r²SCAN predicts that the copper sulfide Cu₅S₄ (No. 121) has an incompressibility of 90 GPa.